First-principles data

With r2SCAN+D3(BJ)-ATM, we obtain for a free-standing 2D crystal of Sn2CdI6 (space group No. 12) (N = 2 layers) a cleavage energy of 0.15 J/m2.
With LDA, we obtain for the (001) surface of NbAl2KO6 (space group No. 15) (11.3 Å thin film) an ionization energy of 6.05 eV.
Calculations on Al2Hf2Si2C5 (space group No. 160) with r2SCAN+SOC yield a density of states within about 0.4 eV of the Fermi level of 0.138 states/eV per atom.
Calculations on the (100) surface of Al2PdPtLa (space group No. 129) (6.5 Å thin film) with r2SCAN yield a surface energy of 1.31 J/m2.